Simulation summary

| crystal | space group | case | method | remark | result |
|---|---|---|---|---|---|
| MoS<sub>2</sub> monolayer with 1.4 added H atoms/nm² | - | recoil ejection of H from the surface, kick along the outward normal to the H atom, which has 1 H-S bond to the surface and is outermost, 1.40 nm² cell at 0 K, one trajectory after a recoil of 1.239 eV | r2SCAN molecular dynamics | - | peak retarding force on the recoiling hydrogen atom 1.82 eV/Å; displacement of H along the outward surface normal at the maximum restoring force 0.44 Å; emission angle with respect to the normal at the moment the hydrogen escapes the surface 33 °; lateral kinetic energy of the H atom as it clears the surface 0.04 eV; slab kinetic energy as the H atom clears the surface 0.15 eV; largest slab-atom displacement at the moment the ejected H comes clear 0.11 Å |
| a Si dangling bond (backed by two O and one Si) with added S near the interface of SiO2 on Si(001) (model 2) | - | 0.9 Å into the amorphous SiO2 from interface 1 | HISS | one site in one model; a lower structure may be missing; the passivant also bonds to other atoms; includes a wider rearrangement of the stack; its rebonding leaves an atom further out short of a bond; the same calculation in HSE06 missed its lab check | 0/-1 trap level above the silicon valence band edge 0.60 eV |
| diamond cubic Si | Fd-3m, #227 | defect pair of a Se substitutional and an Au substitutional (SeSi–AuSi), charge 0, spin 1/2, about Cs symmetry, nucleus: Si with 4 Si at 2.35 to 2.36 Å, 5.82 Å from the atom with the most spin, mean of 2 alike | PBEsol on HSE06 geometries | not a gapped ground state in this method; sensitive to the k-mesh | integrated spin magnetization in the atom's Voronoi volume 0.014 electrons |
| unsupported (001) nanosheet comprising 6 cationic layers of antipolar Pbca-Hf<sub>0.5</sub>Zr<sub>0.5</sub>O<sub>2</sub> | - | indexed on a 10.0 × 5.2 × 5.1 Å cell, Hf and Zr in alternate planes, bare, doped with 1 La for Hf and 1 interstitial H per 53 Å² cell, dopants in the second cation layer | r2SCAN+rVV10 | not checked against measurements | E<sub>sol</sub> vs. La<sub>2</sub>O<sub>3</sub> (hexagonal, consumed), H<sub>2</sub>O (consumed) and HfO<sub>2</sub> (monoclinic, released) -0.694 eV per La; vacuum-level offset of the doped film minus that of the undoped film (dopant-side face relative to the opposite face) -0.05 eV |
| reaction MoCl<sub>5</sub>* + SiCl<sub>3</sub>* → MoCl<sub>4</sub>* + SiCl<sub>4</sub>* on tetragonal MoSi<sub>2</sub>(110) with a mixed Mo/Si termination | - | - | RPBE//rev-vdW-DF2 | this method puts whole depositions too far uphill | reaction energy for separately adsorbed reactants and products -0.02 eV |
| wurtzite AlN | - | Al interstitial (Al<sub>i</sub>), net spin 1 μB at charge 0 and 0 μB at charge -1, in a metastable form at charge 0 | r²SCAN | such values missed their lab check | free-to-bound emission linewidth at 0 K (hole capture in charge state -1) 0.40 eV |
| the reaction HI* → H* + I* on Mo(110) precovered with 12.5 CO per nm² | - | 1.12 nm² cell | harmonic transition-state theory on rev-vdW-DF2 | this method missed its lab check on clean surfaces' barriers; the saddle is mainly another motion than the bond's breaking | log10 of the forward rate constant in s⁻¹ at 200 °C 4.1; log10 of the forward rate constant in s⁻¹ at 300 °C 5.4; log10 of the forward rate constant in s⁻¹ at 400 °C 6.2; log₁₀(k_−1/s⁻¹), reverse step, per site with θ = 1 for each reacting adsorbate, T = 300 °C -3.1; log₁₀ of the reaction probability per gas-surface collision at 300 °C, without blocking by the layer -7.3 |
| gaseous CoCp(CO)(CNMe) | - | name: carbonyl(cyclopentadienyl)(methyl isocyanide)cobalt | ωB97X-D3(BJ) | - | shortest Co–C bond length (central atom to ligand) 1.736 Å; longest centre–ligand distance r<sub>max</sub>(Co–C) 2.115 Å; C-Co-C bond angle 93 °; minimum C–Co–Cp angle 132 °; largest C–Co–cyclopentadienyl angle 135 ° |
| the gas-phase abstraction Ir(EtCp)(CO)2 + OH → Ir(cyclo[C(CHCH3)CHCHCHCH])(CO)2 + H2O | - | - | ωB97X-D3(BJ) | - | entropy change of the reaction at 298 K and 1 bar 21.0 J/(mol K); ΔZPVE from reactants to products -4.2 kJ/mol |
| interstitial hydrogen in amorphous indium tungsten oxide (In:W = 5:1) | - | charge -1, with H bonded to In at 1.86 Å, In at 2.03 Å, and 2.59 Å from the nearest O | r²SCAN | a learned potential made the glass; this method's wavenumbers just missed their lab check | highest harmonic vibrational frequency of H 1375 cm⁻¹; Bader charge of H -0.43 e |
| Fe | Im-3m, #229 | B<sub>i</sub> diffusion, ferromagnetic, under 1 bar each of B2H6 and H2, as if the solution stayed dilute and no compound formed | PBEsol + harmonic transition-state theory on rescaled RPBE geometries and vibrations | the same calculation in RPBE missed its lab check on diffusivities | log₁₀[Φ/(atoms m⁻¹ s⁻¹)] at 100 °C 7.1 |
| BN | F-43m | Mg on B's site next to a vacancy of N, charge -1, spin 1/2, about Cs symmetry, nucleus: Mg with 3 N at 1.93 to 1.95 Å, part of the defect, 2.28 Å from the atom with the most spin | DD-PBE0 on HSE06 geometries | the isotropic part lacks core polarization | isotropic hyperfine constant a(²⁵Mg) 0.72 MHz; anisotropic ²⁵Mg hyperfine coupling constant b (A∥ = a + 2b) -3.05 MHz |